Calculations on La3Cu3Al in Cmcm with r2SCAN meta-GGA yield a lanthanum 5d density of states at the Fermi energy per eV per lanthanum atom of 1.18, a lanthanum 4f density of states at the Fermi energy per eV per lanthanum atom of 0.12, a copper 3d density of states at the Fermi energy per eV per copper atom of 0.097 and an aluminum 3p density of states at the Fermi energy per eV per aluminum atom of 0.71.
With r2SCAN meta-GGA, we obtain for CeRhPbH2 in P63/mmc, No. 194 a magnetic moment per atom of 0.23 μB per atom.
With r2SCAN+rVV10, we obtain for C17H13BrClNO in P-1, No. 2 an abs(CQ) for N of 4.07 MHz, a highest-frequency N NQR line of 3.41 MHz, a Vzz at the Br nucleus of 71.6 ×10²¹ V/m², a bromine electric field gradient (EFG) asymmetry parameter of 0.10, an abs(CQ) for Br of 535 MHz and a highest-frequency Br NQR line of 268 MHz.
With r2SCAN+U, we obtain for AgUF6 in P42/mcm, No. 132 an electron effective mass in the ab plane of 16 mₑ.
Calculations on NbGe in P213, No. 198 with r2SCAN meta-GGA yield an abs(CQ) for Ge of 36.3 MHz and a highest-frequency Ge NQR line of 6.06 MHz.
Calculations on Rh7Pt in Fm-3m, No. 225 with r2SCAN meta-GGA yield an E_form of -0.01 eV per atom.
With r2SCAN meta-GGA, we obtain for Cu5AgP in P4/mmm, No. 123 an average volume per atom of 13.2 Å³/atom.
Calculations on Ti6CO3N2 in C2/m, No. 12 with r2SCAN meta-GGA yield a spectral width of the hyperbolic regime of 0.81 eV and a mean ε2 over 800–2500 nm (interband only, no Drude term) of 11.
With r2SCAN meta-GGA, we obtain for La2NiGa4Sn2 in I4/mmm a per-atom electron population of the occupied La(5d) states of 2.4, a band center ε_5d − EF of occupied La states of -2.77 eV, a per-atom electron population of the occupied La(4f) states of 0.2, a band center ε_4f − EF of occupied La states of -1.42 eV, a per-atom electron population of the occupied Ni(3d) states of 8.9 and a band center ε_3d − EF of occupied Ni states of -2.16 eV.
With r2SCAN+rVV10, we obtain for LiScGeS3 in P21/m an effective electron mass in the b direction of 0.38 mₑ, an effective electron mass at 10° to the a direction of 3.7 mₑ and a me* (10° from c*) of 33 mₑ.
With r2SCAN+rVV10, we obtain for CsKPaCl6 in P-31c, No. 163 a minimum Pa–Cl interatomic distance of 2.65 Å, a minimum K–Cl interatomic distance of 3.16 Å and a minimum Cs–Cl interatomic distance of 3.49 Å.
Calculations on MgZn3 in Pmmn with r2SCAN meta-GGA yield a shortest Zn–Zn bond length of 2.58 Å and a minimum Mg–Zn interatomic distance of 2.84 Å.
With r2SCAN meta-GGA, we obtain for LaPdAuGe2 in P4/nmm, No. 129 a Fermi-level DOS including spin-orbit effects of 0.37 per eV per atom.
Calculations on Rb3Pm2ScTe6 in C2/m, No. 12 with r2SCAN+rVV10 (remark: 4f levels left out) yield an E above hull of 11 meV per atom and a crystal density of 5.10 g/cm3.
With r2SCAN+U, we obtain for RbKFeO3 in P-1, No. 2 an E above hull of 17 meV per atom and a crystal density of 3.89 g/cm3.
With r2SCAN+rVV10, we obtain for BC9N2Br2Cl5F2 in P-1, No. 2 a hole effective mass along a direction 11° from [111] of 4.6 mₑ, a hole effective mass along a direction 4° from [11−1] of 12 mₑ and a hole effective mass along a direction 14° from [1−10] of 36 mₑ.
Calculations on CuAg2Zn3 in C2/m, No. 12 with r2SCAN meta-GGA yield a spectral width of the hyperbolic regime of 0.00 eV and a mean ε2 over 800–2500 nm (interband only, no Drude term) of 16.
With r2SCAN meta-GGA, we obtain for Ir2FeGa in Fm-3m a Drude plasma frequency of 4.45 eV, an rms band velocity at the Fermi level of 4.51 ×10⁵ m/s, a product of resistivity and mean free path of 17.2 ×10⁻¹⁶ Ω m² and a current spin polarization of 73 %.
With r2SCAN meta-GGA, we obtain for ScPd14In in P4/mmm, No. 123 a per-atom electron population of the occupied In(5p) states of 2.0 and a band center ε_5p − EF of occupied In states of -3.77 eV.
Calculations on C11H8Cl2CuN2O in P-1, No. 2 with r2SCAN+rVV10 yield an electron effective mass along a direction 15° from [1−11] of 6.6 mₑ, an electron effective mass along a direction 10° from [1−1−1] of 8.4 mₑ and an electron effective mass along a direction 22° from [11−1] of 39 mₑ.
With r2SCAN+U+rVV10, we obtain for FeCl2·2H2O in C2/m, No. 12 a largest spin magnetic moment in an atom-centered sphere of 3.44 Bohr magnetons.
With r2SCAN meta-GGA, we obtain for CsH2AsO4 in Fdd2, No. 43 an elastic modulus c11 of 30.7 GPa, an elastic modulus c12 of 26.2 GPa, an elastic modulus c13 of 13.3 GPa, an elastic modulus c22 of 31.6 GPa, an elastic modulus c23 of 13.3 GPa and an elastic modulus c33 of 42.9 GPa.
Calculations on PdCl4 in C2/c with r2SCAN+rVV10 yield a hole effective mass mh* at 6° from [001] of 1.8 mₑ, a hole effective mass along the b axis of 2.2 mₑ and a hole effective mass at 6° from the normal to the bc plane of 10 mₑ.
With r2SCAN+U, we obtain for KPu2Br8 in P-1, No. 2 a Drude plasma frequency of 0.19 eV, an rms band velocity at the Fermi level of 0.37 ×10⁵ m/s, a product of resistivity and mean free path of 571 ×10⁻¹⁶ Ω m², a ħω_p,min of 0.08 eV, a largest principal plasma frequency of 0.28 eV and a product of bulk resistivity and mean free path (ρ0λ) along the optimal axis of 281 ×10⁻¹⁶ Ω m².
Calculations on YRh2Zn3 in Cmcm, No. 63 with r2SCAN meta-GGA yield an interband ε2 at 3 eV of 9.8 and an interband ε2 at 5 eV of 7.0.
With r2SCAN meta-GGA, we obtain for Sr5ZrTi4O15 in R-3m, No. 166 a minimum Ti–O interatomic distance of 1.93 Å, a minimum Zr–O interatomic distance of 2.06 Å and a minimum Sr–O interatomic distance of 2.74 Å.
With r2SCAN+rVV10, we obtain for C6H4N3Cl in P-1, No. 2 a B/G of 1.71, a longitudinal sound velocity vL of 3.95 km/s, a speed of sound (transverse waves) of 2.26 km/s, an average sound speed v_avg of 2.51 km/s, a Debye temperature of 345 K and a lower limit of lattice thermal conductivity of 1.0 W m-1 K-1.
Calculations on Li7CmO6 in P1 with r2SCAN shifted to the HSE06 gap yield a n(589 nm, E nearly ⊥ ac) of 1.72, a 589 nm refractive index for polarization 41° off the c-axis of 1.90 and a refractive index n at 41° from [100] (λ = 589 nm) of 2.01.
With r2SCAN meta-GGA, we obtain for Fr4Pd(PO4)2 in P-1, No. 2 an E_form of -2.13 eV per atom.
Calculations on MgFe2(PO4)2(OH)2·8H2O in P-1, No. 2 with r2SCAN+U yield a Vzz at the Mg nucleus of 0.64 ×10²¹ V/m², a magnesium electric field gradient (EFG) asymmetry parameter of 0.47, an abs(CQ) for Mg of 3.10 MHz, a highest-frequency Mg NQR line of 0.894 MHz, a Vzz at the P nucleus of -1.06 ×10²¹ V/m² and a phosphorus electric field gradient (EFG) asymmetry parameter of 0.70.
Calculations on Ca2Cu2ThS5 in C2/m, No. 12 with r2SCAN meta-GGA yield an E above hull of 58 meV per atom, a cohesive energy Ec of 4.97 eV per atom, a crystal density of 4.67 g/cm3 and a heat of formation with spin-orbit effects included of -1.698 eV per atom.
With r2SCAN meta-GGA, we obtain for Pd5Al6 in Immm, No. 71 (remark: metallic, and in good metals electrons carry most of the heat) an electronic thermal conductivity κe at 300 K estimated using the Wiedemann-Franz law of 54 W m-1 K-1, a B/G of 2.46, a longitudinal sound velocity vL of 5.77 km/s, a speed of sound (transverse waves) of 2.96 km/s, an average sound speed v_avg of 3.32 km/s, a Debye temperature of 401 K and a lower limit of lattice thermal conductivity of 1.1 W m-1 K-1.